Pb1 Sn4 Te5 in #166 was studied in BLYP (remark: doubtful), where its hole mass (harmonic mean over directions) equals 0.089 m_e. Within AM05, As2 O7 Sc2 Sr1 in #155 is found to have a hole mass (harmonic mean over directions) of 2.088 m_e.